## clean Si(001)-2×1, strained by +1.5% in its plane, reaction Ge (second layer) + Si (top layer) → Ge (top layer) + Si (second layer) (direct exchange between the top two layers; the two bonded atoms swap places directly, with no adatom or vacancy to help), 2.44 nm² cell
r²SCAN+rVV10 results
remark: not checked against measurements; a bare dimer is flat rather than buckled in some state; on this stretched face a flat dimer may be lower
E_rxn: -0.31 eV

## the reaction CH3C(O)2CHC(CH3)O* + O* → CH3C(O)2CHC(CH2)O* + OH* on Ru(10-15)
RPBE//rev-vdW-DF2 results
remark: not checked against measurements
reaction energy relative to isolated adsorbed species, without coadsorbate interactions: -0.18 eV

## surface reaction AlH3I* → AlH3* + I* on the Al-terminated γ-TiAl(110) surface
RPBE//rev-vdW-DF2 results
remark: this method puts whole depositions too far uphill; a bond is so stretched that an adsorbate may be little more than its pieces
reaction energy relative to isolated adsorbed species, without coadsorbate interactions: 0.52 eV

## (111) surface of silicon with every outermost atom terminated by a single hydrogen atom, etch step (*Si)GeHCl2 → *SiH + GeCl2(g) (GeCl2 leaving), simulation cell of 1.15 nm²
RPBE//r²SCAN+rVV10 results
remark: not checked against measurements
reaction energy (to the adsorbed products, before desorption): 0.15 eV

## SiHCl3(a) → SiHCl2(a) + Cl(a) on the Si-terminated (110) face of Mo5Si3
r²SCAN+rVV10//rev-vdW-DF2 results
remark: not checked against measurements
reaction energy relative to isolated adsorbed species, without coadsorbate interactions: -2.05 eV

## bare TiN(100), reaction HfCp2Cl2 → Hf(C5H5)2Cl* + Cl* (HfCp2Cl2 = dichlorobis(cyclopentadienyl)hafnium), 1.16 nm² cell
optB88-vdW//r²SCAN+rVV10 results
remark: not checked against measurements
reaction energy from the separated reactants to the adsorbed products: -0.96 eV

## dissociation of adsorbed SiH2F2 into adsorbed SiHF2 and adsorbed H on the Ru/Si-terminated (110) surface of CsCl-type RuSi
RPBE//rev-vdW-DF2 results
remark: not checked against measurements
reaction energy relative to isolated adsorbed species, without coadsorbate interactions: 0.05 eV

## the reaction Ir(CH2CHCHCH2)(Cp)* + H* → Ir(CH2CHCHCH2)* + CpH* on Ir(111)
rev-vdW-DF2 results
remark: this method puts whole depositions too far uphill
reaction energy relative to isolated adsorbed species, without coadsorbate interactions: -2.62 eV

## amorphous SiO2 with 4.1 OH per nm², reaction O-H* + Si3H8 → O-SiH2(SiH3)* + SiH4, 1.45 nm² cell
optB88-vdW//r²SCAN+rVV10 results
remark: not checked against measurements; one patch of a glass that a learned potential made; the slab has a lower form
reaction energy from the separated reactants to the adsorbed products: -1.45 eV
reaction energy from the separated reactants to the separated products: -1.27 eV
desorption energy of the gaseous by-product: 0.18 eV

## the reaction Ni(iPr-amd)* → Ni* + iPr-amd* on Al/Ni-terminated NiAl(110), iPr-amd: N,N'-diisopropylacetamidinate
optB88-vdW//rev-vdW-DF2 results
remark: this method puts whole depositions too far uphill
reaction energy relative to isolated adsorbed species, without coadsorbate interactions: 0.26 eV

## bare Cu(111), reaction BuNH2 → C4H10N* + H* (by C-H scission; BuNH2 = butylamine), 0.88 nm² cell
optB88-vdW//r²SCAN+rVV10 results
remark: not checked against measurements; the product is barely a minimum
reaction energy from the separated reactants to the adsorbed products: 0.19 eV

## the reaction CO* → C* + O* on Mo(111)
r²SCAN+rVV10//rev-vdW-DF2 results
remark: not checked against measurements
reaction energy relative to isolated adsorbed species, without coadsorbate interactions: -0.99 eV

## step in which adsorbed CH3CC and adsorbed O react to give adsorbed CH2CC and adsorbed OH on W(110)
r²SCAN+rVV10//rev-vdW-DF2 results
remark: not checked against measurements
reaction energy relative to isolated adsorbed species, without coadsorbate interactions: 1.46 eV

## loss of one N atom from adsorbed CH3N to the Al/Rh-terminated RhAl(110) surface, leaving CH3* and N*
r²SCAN+rVV10//rev-vdW-DF2 results
remark: not checked against measurements
reaction energy relative to isolated adsorbed species, without coadsorbate interactions: 0.60 eV

## the reaction Rh(acac)2* + O* → Rh(CH3C(O)CHC(CH2)O)(acac)* + OH* on Rh(211), acac: acetylacetonate
RPBE//rev-vdW-DF2 results
remark: this method puts whole depositions too far uphill
reaction energy relative to isolated adsorbed species, without coadsorbate interactions: -0.29 eV

## amorphous Al2O3 with 7.2 OH per nm², reaction [C6H6N]* + WF6 → F* + [C6H6N]WF5 at a full inhibitor layer of aniline (bound by aniline + OH* → C6H6N* + H2O; 4.5 per nm²), less one molecule per cell,, 1.11 nm² cell
rev-vdW-DF2//r²SCAN+rVV10 results
remark: not checked against measurements; one patch of a glass that a learned potential made; the slab has a lower form
reaction energy from the separated reactants to the separated products: -0.19 eV

## amorphous Si3N4 with 4.3 NH2 and 4.3 NH per nm², reaction [C5H9O2]* + MoO2Cl2 → Cl* + [C5H9O2]MoO2Cl at a full inhibitor layer of pivalic acid (bound by tBuCOOH + NH2* → C5H9O2* + NH3; 3.4 per nm²), 1.16 nm² cell
rev-vdW-DF2//r²SCAN+rVV10 results
remark: not checked against measurements; its edge-sharing tetrahedra may be unusually reactive; one patch of a glass that a learned potential made; the by-product is still bonded; the slab has a lower form
energy change on going from the separated reactants to an intermediate that retains the by-product: 1.17 eV

## Mo(NH2)Cl3* → MoCl3* + NH2* on the Mo/N-terminated β-Mo2N(001) surface
optB88-vdW//rev-vdW-DF2 results
remark: this method puts whole depositions too far uphill
reaction energy relative to isolated adsorbed species, without coadsorbate interactions: 0.63 eV

## Ta(CH3)3Cl2(a) → Ta(CH2)(CH3)2Cl2(a) + H(a) on the Si-terminated (10-12) face of TaSi2
RPBE//rev-vdW-DF2 results
remark: this method puts whole depositions too far uphill
reaction energy relative to isolated adsorbed species, without coadsorbate interactions: -0.82 eV

## loss of one H atom from adsorbed CH3CH2CC to the Co/Si-terminated CoSi2(110) surface, leaving CH3CHCC* and H*
r²SCAN+rVV10//rev-vdW-DF2 results
remark: not checked against measurements
reaction energy relative to isolated adsorbed species, without coadsorbate interactions: 0.33 eV

## bridged organosilica glass (SiCOH) with 25% CH2 and 75% O bridges (simulated as Si32C16O48H32), reaction Si-O + H2 → Si-H + H-O of one molecule with one Si-O bond, attack on Si bonded to 3 O and 1 C, cleaving one typical 1.62 Å bond to O that bridges 2 Si at 138°
r²SCAN on r²SCAN+rVV10 geometries results
remark: the same calculation in r2SCAN+rVV10 missed its lab check on reaction energies; the glass is a bond-switching model
reaction energy relative to the gas-phase molecule and the pristine glass (negative = exothermic): 2.05 eV

## the reaction COOH* → CO2* + H* on Al-terminated θ-CuAl2(001)
r²SCAN+rVV10//rev-vdW-DF2 results
remark: not checked against measurements
reaction energy relative to isolated adsorbed species, without coadsorbate interactions: -0.80 eV

## the reaction CHCHCCHCHC* → CCHCHCCHC* + H* on Ni(111)
r²SCAN+rVV10//rev-vdW-DF2 results
remark: not checked against measurements
reaction energy relative to isolated adsorbed species, without coadsorbate interactions: 0.11 eV

## amorphous HfO2 with 6.7 OH/nm², reaction O-H* + Hf(MeCp)2Me2 → O-Hf(MeCp)2Me* + CH4 (Hf(MeCp)2Me2 = dimethylbis(methylcyclopentadienyl)hafnium) at a full inhibitor layer of aniline (bound by aniline + OH* → C6H6N* + H2O; 4.2 per nm²), less one molecule per cell,, A = 1.19 nm² per cell
rev-vdW-DF2//r²SCAN+rVV10 results
remark: not checked against measurements; a surface atom is drawn up, over an unknown barrier; one patch of a glass that a learned potential made
reaction energy from the separated reactants to the adsorbed products: -0.13 eV
reaction energy from the separated reactants to the separated products: -0.27 eV

## Al(C2H5)2(CH3O)* → Al(C2H5)(CH3O)* + C2H5* on Al-terminated Al3Ta(110)
r²SCAN+rVV10//rev-vdW-DF2 results
remark: this method puts whole depositions too far uphill
reaction energy relative to isolated adsorbed species, without coadsorbate interactions: 0.28 eV

## CH3CH(a) → CH2CH(a) + H(a) on the Al-terminated (110) face of Al3Ti
r²SCAN+rVV10//rev-vdW-DF2 results
remark: not checked against measurements
reaction energy relative to isolated adsorbed species, without coadsorbate interactions: 0.40 eV

## bare Si0.5Ge0.5(001)-2×1 surface, epitaxially strained to silicon (−2.0%), reaction C (adatom) + Si (top layer) → C (top layer) + Si (adatom) (an adatom's exchange into the top layer), A = 2.36 nm² per surface cell
rev-vdW-DF2//r²SCAN+rVV10 results
remark: not checked against measurements; one random arrangement of the alloy
E_rxn: -0.39 eV

## amorphous Si2N2O surface model with NH2, OH and NH groups at respective areal densities of 1.7, 3.4 and 3.4 nm⁻², reaction O-H* + PH2(tBu) → O-PH(tBu)* + H2 (PH2(tBu) = (tert-butyl)phosphine), A = 1.18 nm² per cell
rev-vdW-DF2//r²SCAN+rVV10 results
remark: not checked against measurements; its edge-sharing tetrahedra may be unusually reactive; one patch of a glass that a learned potential made; the slab has a lower form
reaction energy from the separated reactants to the separated products: -0.35 eV

## the reaction tmeda* → CH3N(CH3)CH2CHN(CH3)CH3* + H* on Ni-terminated δ-Ni2Si(100) (axes b < a < c), tmeda: tetramethylethylenediamine
r²SCAN+rVV10//rev-vdW-DF2 results
remark: not checked against measurements
reaction energy relative to isolated adsorbed species, without coadsorbate interactions: 0.36 eV